Simulation summary

indium zinc oxide (amorphous, 1 In per 1 Zn), O atom (bonded to 3 In and 1 Zn; 3.87 Å from the defect) at interstitial H (charge -1; as a hydroxyl; nearest metals In at 2.6 Å, In at 2.6 Å, Zn at 2.7 Å, In at 2.7 Å and Zn at 2.7 Å) / LAK on r2SCAN geometries (remark: such values missed their lab check; a learned potential made the glass; the structure isn't a minimum in HSE06; it may ionize in a larger cell; metals trap two of the electrons, and in HSE06 such forms are almost never as stable as charge +1; includes a lasting rearrangement of the glass) / quadrupole coupling C_Q of ¹⁷O: 1.36 MHz
amorphous 3:1:1 indium-gallium-zinc oxide, O atom (bonded to 2 Ga and 1 Zn at 1.84 to 2.03 Å), non-defective cell, melt-quench realization 1 / LAK on r2SCAN geometries (remark: such values missed their lab check; a learned potential made the glass; the sign means little, as η is near 1) / quadrupole coupling C_Q of ¹⁷O: 3.40 MHz
amorphous InGaZnO4, O atom (bonded to 1 In, 1 Ga and 2 Zn; 3.17 Å from the defect) at an O vacancy (charge +2; the missing O was bonded to 2 In, 1 Ga and 1 Zn; nearest metals Zn at 2.5 Å, In at 2.5 Å, Ga at 2.7 Å, In at 2.8 Å and Zn at 3.1 Å) / HSE06 on r2SCAN geometries (remark: such values missed their lab check; a learned potential made the glass) / quadrupole coupling C_Q of ¹⁷O: 3.46 MHz
amorphous In-Ga-Zn oxide (In:Ga:Zn = 2:1:2), O atom (bonded to 2 In and 1 Zn at 2.00 to 2.10 Å), defect-free, quenched sample 1 / HSE06 on r2SCAN geometries (remark: such values missed their lab check; a learned potential made the glass) / quadrupole coupling C_Q of ¹⁷O: -3.37 MHz
amorphous 10:1:1 indium-gallium-zinc oxide, O atom (bonded to 3 In; 3.04 Å from the defect) at an O vacancy holding one H (charge -1; as H on metal; the missing O was bonded to 4 In; nearest metals In at 1.7 Å, In at 1.9 Å, In at 2.2 Å, In at 3.1 Å and In at 3.7 Å) / r²SCAN (remark: such values missed their lab check; a learned potential made the glass; it may ionize in a larger cell; metals trap two of the electrons, and in HSE06 such forms are almost never as stable as charge +1) / quadrupole coupling C_Q of ¹⁷O: -4.16 MHz / field-gradient asymmetry η: 0.86
indium zinc oxide (amorphous, 5 In per 1 Zn), O atom (bonded to 4 In at 2.12 to 2.52 Å), non-defective cell, melt-quench realization 1 / HSE06 on r2SCAN geometries (remark: such values missed their lab check; a learned potential made the glass) / quadrupole coupling C_Q of ¹⁷O: -2.10 MHz
amorphous 5:1:6 indium-gallium-zinc oxide, O atom (bonded to 1 In and 3 Zn; 3.20 Å from the defect) at an O vacancy (charge +2; the missing O was bonded to 1 In, 1 Ga and 1 Zn; nearest metals Zn at 2.4 Å, Ga at 2.7 Å, In at 2.8 Å, Zn at 3.2 Å and Zn at 3.3 Å) / LAK on r2SCAN geometries (remark: such values missed their lab check; a learned potential made the glass; the sign means little, as η is near 1) / quadrupole coupling C_Q of ¹⁷O: -1.86 MHz
amorphous 2:1:1 indium-gallium-zinc oxide, O atom (bonded to 2 In and 1 Zn; 3.72 Å from the defect) at an O vacancy holding one H (charge +1; as H on metal; the missing O was bonded to 1 In, 1 Ga and 1 Zn; nearest metals Ga at 1.7 Å, Zn at 2.1 Å, In at 2.1 Å, In at 3.6 Å and In at 3.8 Å) / LAK on r2SCAN geometries (remark: such values missed their lab check; a learned potential made the glass) / quadrupole coupling C_Q of ¹⁷O: 4.69 MHz
amorphous 1:1:4 indium-gallium-zinc oxide, O atom (bonded to 3 In and 1 Ga; 3.26 Å from the defect) at interstitial H (charge -1; as a hydroxyl; nearest metals Zn at 2.3 Å, In at 2.6 Å, Ga at 2.7 Å, In at 2.8 Å and Ga at 2.8 Å) / LAK on r2SCAN geometries (remark: such values missed their lab check; a learned potential made the glass; it may ionize in a larger cell; metals trap two of the electrons, and in HSE06 such forms are almost never as stable as charge +1) / quadrupole coupling C_Q of ¹⁷O: -1.83 MHz
indium zinc oxide (amorphous, 1 In per 2 Zn), O atom (bonded to 2 In and 1 Zn; 3.07 Å from the defect) at an O vacancy (charge 0; the missing O was bonded to 3 In and 1 Zn; nearest metals In at 1.2 Å, Zn at 2.1 Å, In at 2.3 Å, In at 3.1 Å and In at 3.2 Å) / HSE06 on r2SCAN geometries (remark: such values missed their lab check; a learned potential made the glass; the structure isn't a minimum in HSE06) / quadrupole coupling C_Q of ¹⁷O: -3.66 MHz
indium gallium oxide (amorphous, 1 In per 5 Ga), O atom (bonded to 3 Ga; 1.78 Å from the defect) at interstitial H (charge +1; as a hydroxyl; nearest metals Ga at 2.3 Å, Ga at 2.6 Å, Ga at 2.6 Å, Ga at 2.7 Å and Ga at 2.9 Å) / r²SCAN (remark: such values missed their lab check; a learned potential made the glass) / quadrupole coupling C_Q of ¹⁷O: 3.59 MHz / field-gradient asymmetry η: 0.65
amorphous 1:2:1 indium-gallium-zinc oxide, O atom (bonded to 1 Ga and 3 Zn at 1.91 to 2.10 Å), non-defective cell, melt-quench realization 2 / r2SCAN with semicore states (remark: such values missed their lab check; a learned potential made the glass) / quadrupole coupling C_Q of ¹⁷O: -3.95 MHz